Calculated properties

gaseous AlMe2(dmp), name: (3-dimethylaminopropyl)dimethylaluminium
functional: ωB97X-D3(BJ)
θ_max(C–Al–N): 106 °